Relaxed structures from a DFT study of an ordered alloy with Ni on 1 of 16 Mo sites in Mo (Im-3m); neutral Mo15Ni cell of symmetry Pm-3m, in tension along [100]

They can include metastable forms, forms that only their symmetry keeps from distorting, and reference structures, such as a clean host or a free molecule. Many lattices were held, and may come from another functional.

The crystal with its guest (Mo15Ni), relaxed in r2SCAN with the lattice free:
{"group": "Pm-3m", "cell": {"a": 6.268}, "sites": [["Mo", "1b", 0.5, 0.5, 0.5], ["Mo", "3c", 0, 0.5, 0.5], ["Mo", "3d", 0, 0, 0.5], ["Mo", "8g", 0.2503, 0.2503, 0.2503], ["Ni", "1a", 0, 0, 0]]}

The crystal with its guest (Mo15Ni), relaxed in r2SCAN with its tensile strain held at 1% and its other strains free:
{"group": "P4/mmm", "cell": {"a": 6.251, "c": 6.331}, "sites": [["Mo", "1b", 0, 0, 0.5], ["Mo", "1c", 0.5, 0.5, 0], ["Mo", "1d", 0.5, 0.5, 0.5], ["Mo", "2e", 0, 0.5, 0.5], ["Mo", "2f", 0, 0.5, 0], ["Mo", "8r", 0.2503, 0.2503, 0.2506], ["Ni", "1a", 0, 0, 0]]}

The crystal with its guest (Mo15Ni), relaxed in r2SCAN with its tensile strain held at 2.5% and its other strains free:
{"group": "P4/mmm", "cell": {"a": 6.225, "c": 6.425}, "sites": [["Mo", "1b", 0, 0, 0.5], ["Mo", "1c", 0.5, 0.5, 0], ["Mo", "1d", 0.5, 0.5, 0.5], ["Mo", "2e", 0, 0.5, 0.5], ["Mo", "2f", 0, 0.5, 0], ["Mo", "8r", 0.2502, 0.2502, 0.2509], ["Ni", "1a", 0, 0, 0]]}

The crystal with its guest (Mo15Ni), relaxed in r2SCAN with its tensile strain held at 5% and its other strains free:
{"group": "P4/mmm", "cell": {"a": 6.183, "c": 6.582}, "sites": [["Mo", "1b", 0, 0, 0.5], ["Mo", "1c", 0.5, 0.5, 0], ["Mo", "1d", 0.5, 0.5, 0.5], ["Mo", "2e", 0, 0.5, 0.5], ["Mo", "2f", 0, 0.5, 0], ["Mo", "8r", 0.2498, 0.2498, 0.2514], ["Ni", "1a", 0, 0, 0]]}

The crystal with its guest (Mo15Ni), relaxed in r2SCAN with its tensile strain held at 7.5% and its other strains free:
{"group": "P4/mmm", "cell": {"a": 6.139, "c": 6.738}, "sites": [["Mo", "1b", 0, 0, 0.5], ["Mo", "1c", 0.5, 0.5, 0], ["Mo", "1d", 0.5, 0.5, 0.5], ["Mo", "2e", 0, 0.5, 0.5], ["Mo", "2f", 0, 0.5, 0], ["Mo", "8r", 0.2495, 0.2495, 0.2518], ["Ni", "1a", 0, 0, 0]]}

The crystal with its guest (Mo15Ni), relaxed in r2SCAN with its tensile strain held at 10% and its other strains free:
{"group": "P4/mmm", "cell": {"a": 6.094, "c": 6.895}, "sites": [["Mo", "1b", 0, 0, 0.5], ["Mo", "1c", 0.5, 0.5, 0], ["Mo", "1d", 0.5, 0.5, 0.5], ["Mo", "2e", 0, 0.5, 0.5], ["Mo", "2f", 0, 0.5, 0], ["Mo", "8r", 0.249, 0.249, 0.2521], ["Ni", "1a", 0, 0, 0]]}

The crystal with its guest (Mo15Ni), relaxed in r2SCAN with its tensile strain held at 11.25% and its other strains free:
{"group": "P4/mmm", "cell": {"a": 6.065, "c": 6.974}, "sites": [["Mo", "1b", 0, 0, 0.5], ["Mo", "1c", 0.5, 0.5, 0], ["Mo", "1d", 0.5, 0.5, 0.5], ["Mo", "2e", 0, 0.5, 0.5], ["Mo", "2f", 0, 0.5, 0], ["Mo", "8r", 0.2486, 0.2486, 0.2523], ["Ni", "1a", 0, 0, 0]]}

The crystal with its guest (Mo15Ni), relaxed in r2SCAN with its tensile strain held at 15% and its other strains free:
{"group": "P4/mmm", "cell": {"a": 5.97, "c": 7.209}, "sites": [["Mo", "1b", 0, 0, 0.5], ["Mo", "1c", 0.5, 0.5, 0], ["Mo", "1d", 0.5, 0.5, 0.5], ["Mo", "2e", 0, 0.5, 0.5], ["Mo", "2f", 0, 0.5, 0], ["Mo", "8r", 0.2475, 0.2475, 0.2511], ["Ni", "1a", 0, 0, 0]]}

The crystal with its guest (Mo15Ni), relaxed in r2SCAN with its tensile strain held at 13.75% and its other strains free:
{"group": "P4/mmm", "cell": {"a": 6.003, "c": 7.13}, "sites": [["Mo", "1b", 0, 0, 0.5], ["Mo", "1c", 0.5, 0.5, 0], ["Mo", "1d", 0.5, 0.5, 0.5], ["Mo", "2e", 0, 0.5, 0.5], ["Mo", "2f", 0, 0.5, 0], ["Mo", "8r", 0.2476, 0.2476, 0.2524], ["Ni", "1a", 0, 0, 0]]}

The crystal with its guest (Mo15Ni), relaxed in r2SCAN with its tensile strain held at 12.5% and its other strains free:
{"group": "P4/mmm", "cell": {"a": 6.037, "c": 7.052}, "sites": [["Mo", "1b", 0, 0, 0.5], ["Mo", "1c", 0.5, 0.5, 0], ["Mo", "1d", 0.5, 0.5, 0.5], ["Mo", "2e", 0, 0.5, 0.5], ["Mo", "2f", 0, 0.5, 0], ["Mo", "8r", 0.2481, 0.2481, 0.2525], ["Ni", "1a", 0, 0, 0]]}

The crystal with its guest (Mo15Ni), relaxed in PBEsol with the lattice free:
{"group": "Pm-3m", "cell": {"a": 6.228}, "sites": [["Mo", "1b", 0.5, 0.5, 0.5], ["Mo", "3c", 0, 0.5, 0.5], ["Mo", "3d", 0, 0, 0.5], ["Mo", "8g", 0.2505, 0.2505, 0.2505], ["Ni", "1a", 0, 0, 0]]}

The crystal with its guest (Mo15Ni), relaxed in PBEsol with its tensile strain held at 1% and its other strains free:
{"group": "P4/mmm", "cell": {"a": 6.21, "c": 6.29}, "sites": [["Mo", "1b", 0, 0, 0.5], ["Mo", "1c", 0.5, 0.5, 0], ["Mo", "1d", 0.5, 0.5, 0.5], ["Mo", "2e", 0, 0.5, 0.5], ["Mo", "2f", 0, 0.5, 0], ["Mo", "8r", 0.2505, 0.2505, 0.2507], ["Ni", "1a", 0, 0, 0]]}

The crystal with its guest (Mo15Ni), relaxed in PBEsol with its tensile strain held at 2.5% and its other strains free:
{"group": "P4/mmm", "cell": {"a": 6.183, "c": 6.384}, "sites": [["Mo", "1b", 0, 0, 0.5], ["Mo", "1c", 0.5, 0.5, 0], ["Mo", "1d", 0.5, 0.5, 0.5], ["Mo", "2e", 0, 0.5, 0.5], ["Mo", "2f", 0, 0.5, 0], ["Mo", "8r", 0.2503, 0.2503, 0.251], ["Ni", "1a", 0, 0, 0]]}

The crystal with its guest (Mo15Ni), relaxed in PBEsol with its tensile strain held at 5% and its other strains free:
{"group": "P4/mmm", "cell": {"a": 6.139, "c": 6.539}, "sites": [["Mo", "1b", 0, 0, 0.5], ["Mo", "1c", 0.5, 0.5, 0], ["Mo", "1d", 0.5, 0.5, 0.5], ["Mo", "2e", 0, 0.5, 0.5], ["Mo", "2f", 0, 0.5, 0], ["Mo", "8r", 0.25, 0.25, 0.2515], ["Ni", "1a", 0, 0, 0]]}

The crystal with its guest (Mo15Ni), relaxed in PBEsol with its tensile strain held at 7.5% and its other strains free:
{"group": "P4/mmm", "cell": {"a": 6.093, "c": 6.695}, "sites": [["Mo", "1b", 0, 0, 0.5], ["Mo", "1c", 0.5, 0.5, 0], ["Mo", "1d", 0.5, 0.5, 0.5], ["Mo", "2e", 0, 0.5, 0.5], ["Mo", "2f", 0, 0.5, 0], ["Mo", "8r", 0.2495, 0.2495, 0.2518], ["Ni", "1a", 0, 0, 0]]}

The crystal with its guest (Mo15Ni), relaxed in PBEsol with its tensile strain held at 10% and its other strains free:
{"group": "P4/mmm", "cell": {"a": 6.045, "c": 6.851}, "sites": [["Mo", "1b", 0, 0, 0.5], ["Mo", "1c", 0.5, 0.5, 0], ["Mo", "1d", 0.5, 0.5, 0.5], ["Mo", "2e", 0, 0.5, 0.5], ["Mo", "2f", 0, 0.5, 0], ["Mo", "8r", 0.2489, 0.2489, 0.252], ["Ni", "1a", 0, 0, 0]]}

The crystal with its guest (Mo15Ni), relaxed in PBEsol with its tensile strain held at 12.5% and its other strains free:
{"group": "P4/mmm", "cell": {"a": 5.987, "c": 7.006}, "sites": [["Mo", "1b", 0, 0, 0.5], ["Mo", "1c", 0.5, 0.5, 0], ["Mo", "1d", 0.5, 0.5, 0.5], ["Mo", "2e", 0, 0.5, 0.5], ["Mo", "2f", 0, 0.5, 0], ["Mo", "8r", 0.248, 0.248, 0.252], ["Ni", "1a", 0, 0, 0]]}

The crystal with its guest (Mo15Ni), relaxed in PBEsol with its tensile strain held at 15% and its other strains free:
{"group": "P4/mmm", "cell": {"a": 5.912, "c": 7.162}, "sites": [["Mo", "1b", 0, 0, 0.5], ["Mo", "1c", 0.5, 0.5, 0], ["Mo", "1d", 0.5, 0.5, 0.5], ["Mo", "2e", 0, 0.5, 0.5], ["Mo", "2f", 0, 0.5, 0], ["Mo", "8r", 0.2477, 0.2477, 0.249], ["Ni", "1a", 0, 0, 0]]}

The crystal with its guest (Mo15Ni), relaxed in PBEsol with its tensile strain held at 11.25% and its other strains free:
{"group": "P4/mmm", "cell": {"a": 6.017, "c": 6.929}, "sites": [["Mo", "1b", 0, 0, 0.5], ["Mo", "1c", 0.5, 0.5, 0], ["Mo", "1d", 0.5, 0.5, 0.5], ["Mo", "2e", 0, 0.5, 0.5], ["Mo", "2f", 0, 0.5, 0], ["Mo", "8r", 0.2485, 0.2485, 0.252], ["Ni", "1a", 0, 0, 0]]}

The crystal with its guest (Mo15Ni), relaxed in RPBE with the lattice free:
{"group": "Pm-3m", "cell": {"a": 6.321}, "sites": [["Mo", "1b", 0.5, 0.5, 0.5], ["Mo", "3c", 0, 0.5, 0.5], ["Mo", "3d", 0, 0, 0.5], ["Mo", "8g", 0.2507, 0.2507, 0.2507], ["Ni", "1a", 0, 0, 0]]}

The crystal with its guest (Mo15Ni), relaxed in RPBE with its tensile strain held at 1% and its other strains free:
{"group": "P4/mmm", "cell": {"a": 6.303, "c": 6.384}, "sites": [["Mo", "1b", 0, 0, 0.5], ["Mo", "1c", 0.5, 0.5, 0], ["Mo", "1d", 0.5, 0.5, 0.5], ["Mo", "2e", 0, 0.5, 0.5], ["Mo", "2f", 0, 0.5, 0], ["Mo", "8r", 0.2506, 0.2506, 0.2509], ["Ni", "1a", 0, 0, 0]]}

The crystal with its guest (Mo15Ni), relaxed in RPBE with its tensile strain held at 2.5% and its other strains free:
{"group": "P4/mmm", "cell": {"a": 6.276, "c": 6.479}, "sites": [["Mo", "1b", 0, 0, 0.5], ["Mo", "1c", 0.5, 0.5, 0], ["Mo", "1d", 0.5, 0.5, 0.5], ["Mo", "2e", 0, 0.5, 0.5], ["Mo", "2f", 0, 0.5, 0], ["Mo", "8r", 0.2505, 0.2505, 0.2513], ["Ni", "1a", 0, 0, 0]]}

The crystal with its guest (Mo15Ni), relaxed in RPBE with its tensile strain held at 5% and its other strains free:
{"group": "P4/mmm", "cell": {"a": 6.232, "c": 6.637}, "sites": [["Mo", "1b", 0, 0, 0.5], ["Mo", "1c", 0.5, 0.5, 0], ["Mo", "1d", 0.5, 0.5, 0.5], ["Mo", "2e", 0, 0.5, 0.5], ["Mo", "2f", 0, 0.5, 0], ["Mo", "8r", 0.2501, 0.2501, 0.2518], ["Ni", "1a", 0, 0, 0]]}

The crystal with its guest (Mo15Ni), relaxed in RPBE with its tensile strain held at 7.5% and its other strains free:
{"group": "P4/mmm", "cell": {"a": 6.187, "c": 6.795}, "sites": [["Mo", "1b", 0, 0, 0.5], ["Mo", "1c", 0.5, 0.5, 0], ["Mo", "1d", 0.5, 0.5, 0.5], ["Mo", "2e", 0, 0.5, 0.5], ["Mo", "2f", 0, 0.5, 0], ["Mo", "8r", 0.2497, 0.2497, 0.2523], ["Ni", "1a", 0, 0, 0]]}

The crystal with its guest (Mo15Ni), relaxed in RPBE with its tensile strain held at 10% and its other strains free:
{"group": "P4/mmm", "cell": {"a": 6.139, "c": 6.953}, "sites": [["Mo", "1b", 0, 0, 0.5], ["Mo", "1c", 0.5, 0.5, 0], ["Mo", "1d", 0.5, 0.5, 0.5], ["Mo", "2e", 0, 0.5, 0.5], ["Mo", "2f", 0, 0.5, 0], ["Mo", "8r", 0.2491, 0.2491, 0.2527], ["Ni", "1a", 0, 0, 0]]}

The crystal with its guest (Mo15Ni), relaxed in RPBE with its tensile strain held at 12.5% and its other strains free:
{"group": "P4/mmm", "cell": {"a": 6.082, "c": 7.111}, "sites": [["Mo", "1b", 0, 0, 0.5], ["Mo", "1c", 0.5, 0.5, 0], ["Mo", "1d", 0.5, 0.5, 0.5], ["Mo", "2e", 0, 0.5, 0.5], ["Mo", "2f", 0, 0.5, 0], ["Mo", "8r", 0.2482, 0.2482, 0.2531], ["Ni", "1a", 0, 0, 0]]}

The crystal with its guest (Mo15Ni), relaxed in RPBE with its tensile strain held at 11.25% and its other strains free:
{"group": "P4/mmm", "cell": {"a": 6.111, "c": 7.032}, "sites": [["Mo", "1b", 0, 0, 0.5], ["Mo", "1c", 0.5, 0.5, 0], ["Mo", "1d", 0.5, 0.5, 0.5], ["Mo", "2e", 0, 0.5, 0.5], ["Mo", "2f", 0, 0.5, 0], ["Mo", "8r", 0.2487, 0.2487, 0.2529], ["Ni", "1a", 0, 0, 0]]}

The crystal with its guest (Mo15Ni), relaxed in RPBE with its tensile strain held at 15% and its other strains free:
{"group": "P4/mmm", "cell": {"a": 6.013, "c": 7.269}, "sites": [["Mo", "1b", 0, 0, 0.5], ["Mo", "1c", 0.5, 0.5, 0], ["Mo", "1d", 0.5, 0.5, 0.5], ["Mo", "2e", 0, 0.5, 0.5], ["Mo", "2f", 0, 0.5, 0], ["Mo", "8r", 0.2478, 0.2478, 0.2516], ["Ni", "1a", 0, 0, 0]]}

The crystal with its guest (Mo15Ni), relaxed in RPBE with its tensile strain held at 13.75% and its other strains free:
{"group": "P4/mmm", "cell": {"a": 6.048, "c": 7.19}, "sites": [["Mo", "1b", 0, 0, 0.5], ["Mo", "1c", 0.5, 0.5, 0], ["Mo", "1d", 0.5, 0.5, 0.5], ["Mo", "2e", 0, 0.5, 0.5], ["Mo", "2f", 0, 0.5, 0], ["Mo", "8r", 0.2478, 0.2478, 0.2531], ["Ni", "1a", 0, 0, 0]]}

The crystal with its guest (Mo15Ni), relaxed in RPBE with its tensile strain held at 13.13% and its other strains free:
{"group": "P4/mmm", "cell": {"a": 6.065, "c": 7.151}, "sites": [["Mo", "1b", 0, 0, 0.5], ["Mo", "1c", 0.5, 0.5, 0], ["Mo", "1d", 0.5, 0.5, 0.5], ["Mo", "2e", 0, 0.5, 0.5], ["Mo", "2f", 0, 0.5, 0], ["Mo", "8r", 0.248, 0.248, 0.2531], ["Ni", "1a", 0, 0, 0]]}

The crystal with its guest (Mo15Ni), relaxed in RPBE with its tensile strain held at 11.89% and its other strains free:
{"group": "P4/mmm", "cell": {"a": 6.097, "c": 7.072}, "sites": [["Mo", "1b", 0, 0, 0.5], ["Mo", "1c", 0.5, 0.5, 0], ["Mo", "1d", 0.5, 0.5, 0.5], ["Mo", "2e", 0, 0.5, 0.5], ["Mo", "2f", 0, 0.5, 0], ["Mo", "8r", 0.2485, 0.2485, 0.2531], ["Ni", "1a", 0, 0, 0]]}
